Compound, Symmetry, Theory, Result, expt.
ReHoBa2O6, "Fm-3m, #225", r2SCAN meta-GGA, ħω_p 1.66 eV; rms Fermi velocity ⟨v_F²⟩^(1/2) 1.96 ×10⁵ m/s; resistivity–mean free path product (ρλ) 35.9 ×10⁻¹⁶ Ω m², -
ZrSeI, "Pmmn, #59", r2SCAN+rVV10, interband imaginary permittivity ε″ at 3 eV 5.4; interband imaginary permittivity ε″ at 5 eV 6.1, -
La2ZrIr3Ge4, P-4m2, r2SCAN meta-GGA, "absorption cross section per particle volume (C_abs/V) for a small sphere immersed in water, 400 to 700 nm 16 μm²/μm³; absorption cross section per particle volume (C_abs/V) for a small sphere immersed in water, 700 to 1350 nm 7.1 μm²/μm³", -
calcium tetrafluoroborate, "C2/m, #12", HSE06 hybrid DFT, theoretical Eg^dir 10.97 eV; theoretical band gap with SOC 10.93 eV, -
CAS2, "P-3c1, #165", r2SCAN shifted to the HSE06 gap, RI (long-wavelength limit) 1.57; clamped-ion dielectric permittivity ε(∞) 2.45; refractive index at 589 nm 1.58; birefringence Δn at long wavelengths 0.003; refractive-index anisotropy at 589 nm 0.004; Abbe number Vd 76, "CaAl2Si2O8 (anorthite, P-1): refractive index = 1.58 (at 589 nm, single value), size of the birefringence = 0.013 (single crystal, at 589 nm)"
FeMnV6, "P4/mmm, #123", r2SCAN meta-GGA, Curie point temperature 680 K; T_MFA 1040 K; TCW -1720 K; total magnon bandwidth W_mag 461 meV, -
RhNiSr2O6, "I4/m, #87", r2SCAN+U, in-plane electron effective mass m*ab 6.1 m_e; electron mass parallel to the c-axis 4.2 m_e, -
Ni2Pt3Cu, P4/mmm, r2SCAN meta-GGA, distance between the nearest nickel and platinum atoms 2.60 Å; distance between the nearest platinum and copper atoms 2.65 Å, -
Cs3NaRe6C6N6Se8, "Pmn2_1, #31", r2SCAN meta-GGA, me* 4.50 m_e, -
BiAg4Sr2Sb3, "P-4m2, #115", r2SCAN+rVV10, 11 component of the elastic stiffness tensor in Voigt notation 80.5 GPa; 12 component of the elastic stiffness tensor in Voigt notation 52.9 GPa; 13 component of the elastic stiffness tensor in Voigt notation 43.8 GPa; 33 component of the elastic stiffness tensor in Voigt notation 94.8 GPa; 44 component of the elastic stiffness tensor in Voigt notation 19.6 GPa; 66 component of the elastic stiffness tensor in Voigt notation 21.6 GPa, -
Co9WTa2, "P4/mmm, #123", r2SCAN meta-GGA, on-site magnetic moment m_Ta -0.25 μ_B; on-site magnetic moment m_W -0.27 μ_B, -
indium, "P6_3/mmc, #194", r2SCAN meta-GGA, mean Bader atomic volume of indium 26.3 Å3, -